According to LAK, a B_i^{×} center in Ir4Mg8Sr (space group No. 139) (52-atom cell, from the pure elements) (remark: doubtful: it includes the strain energy of another functional's geometry) has a formation energy E_f of 0.64 eV.

According to PBEsol, a Rh_Au^{×} center in AuMg2Rh (space group No. 225) (32-atom cell, from the pure elements) has a formation energy E_f of 0.02 eV.

At the HSE06 level, a V_Be^{×} center (10-fold site) in Be12Nb (space group No. 139) (52-atom cell, Nb-rich) (remark: doubtful: it includes the strain energy of another functional's geometry) shows a formation energy E_f of 1.75 eV.

According to AM05, a V_S^{×} center (next to 4 Zn) in CdMg2S6Zn3 (space group No. 8) (24-atom cell, from the pure elements) has a formation energy E_f of 4.49 eV.

According to HSE06, a neutral Co interstitial in Zr6CoAs2 (space group P31m) (27-atom cell, from the pure elements) (remark: doubtful: it includes the strain energy of another functional's geometry) has a formation energy E_f of 1.79 eV.

At the PET-OMat-S (machine-learned potential) level, a V_Ge^{×} center in nickel digermanide (space group No. 225) (24-atom cell, Ge-rich) shows a formation energy E_f of 0.95 eV.

According to HSE06, a Se_Sn^{×} center in GeSe4Sn (space group No. 7) (36-atom cell, from the pure elements) has a formation energy E_f of 2.80 eV.

According to PET-MAD-S 1.6 (machine-learned potential), an As_Nb^{×} center (site 2 of 2) in AlAsC2Nb4 (space group No. 187) (32-atom cell, from the pure elements) has a formation energy E_f of 3.97 eV.

At the HSE06 level, a V_Mg^{×} center in Mg2Pt9Zr (space group No. 123) (24-atom cell, from the pure elements) (remark: doubtful: it includes the strain energy of another functional's geometry) shows a formation energy E_f of 3.81 eV.

At the PBEsol level, a H_i^{×} center in Fe5Ga3 (space group No. 65) (32-atom cell, Fe-rich) shows a formation energy E_f of 0.10 eV.

At the LDA level, a Ga_P^{×} center (next to 2 Ga and 2 In) in GaIn5P2Sb4 (space group No. 25) (24-atom cell, from the pure elements) shows a formation energy E_f of 1.00 eV.

At the SevenNet-0+D3(BJ) (machine-learned potential) level, a V_In^{×} center (site 2 of 3) in AlGaIn3Sb5 (space group No. 44) (30-atom cell, from the pure elements) shows a formation energy E_f of 1.09 eV.

According to PBEsol, a V_Pt^{×} center (site 1 of 2) in CuNb5Pt4 (space group No. 123) (40-atom cell, from the pure elements) has a formation energy E_f of 3.67 eV.

According to SevenNet-l3i5 (machine-learned potential), neutral vanadium on the Ru site in RuV7 (space group No. 229) (32-atom cell, Ru-rich) has a formation energy E_f of -0.60 eV.

At the MACE-MPA-0 (machine-learned potential) level, a neutral Ge vacancy (site 3 of 6) in Ge3Si (space group P-1) (32-atom cell, Si-rich) shows a formation energy E_f of 1.80 eV.

According to r2SCAN, a Zn_Cd^{×} center (site 2 of 3) in Cd3MgO6Zn2 (space group No. 6) (24-atom cell, from the pure elements) has a formation energy E_f of -0.95 eV.